Compound	Space group	System	Functional	Remark	Magnetic moment [μB per atom]
Cl5Cs3Mn	I4/mcm, tetragonal	-	HISS	-	0.6
CrHfN4Ti2	Cmmm, orthorhombic	+1% uniaxial strain along [010], other dimensions held	GGA-PBEsol	-	0.1
LaCr2Si2	I4/mmm	+1.6% uniaxial strain along [110], other dimensions held	GGA-PBEsol	-	0.0
AgCa2O6Ru	R3, rhombohedral	-	r2SCAN meta-GGA	-	0.1
barium iron tantalate	Fm-3m, cubic	spins 120° spiral	HSE06 hybrid DFT	-	0.0
Sr4CrFeO6	C2/m	+1.6% uniaxial strain along [001]	HSE06 hybrid DFT	-	0.0
F4Gd3S2	I4/mmm, tetragonal	-	GGA-PBEsol	-	2.3
AlCu2FeO4	P-3m1, trigonal	-	WC	-	0.1
W2ReTe4Se2	P3m1	-	r2SCAN+rVV10	doubtful	0.0
AgCoIrTi	P4_222, tetragonal	-	r2SCAN meta-GGA	doubtful	0.2
1T-vanadium(IV) selenide	-	-	HSEsol	-	0.4
O4TiV	I-4m2, tetragonal	-	DFT-LDA	-	0.2
RhAu	I41/amd	-	r2SCAN meta-GGA	-	0.6
CoHfScZn	P4mm, tetragonal	spins alternating (001) planes	TASK	doubtful	0.0
La2CrCu3P4	P-4m2	-	rMGGAC	-	0.0
Mn2AlIn	P4/mmm	-	r2SCAN meta-GGA	-	1.6